{"compound": "an N vacancy with added F near the interface of Al2O3 on Al0.25Ga0.75N(0001)", "system": "1.5 Å into the Al0.25Ga0.75N from interface 1, the Ga face, (0001), of Al0.25Ga0.75N against Al2O3", "method": "r²SCAN", "remark": "one site in one model; the defect moves or rebonds away from this site; a lower state of another sort isn't counted; not checked against measurements", "E_b (>0 bound) vs. interstitial F at 5.1 Å in Al0.25Ga0.75N, E_F = E_VBM(Al0.25Ga0.75N) [eV]": 4.10}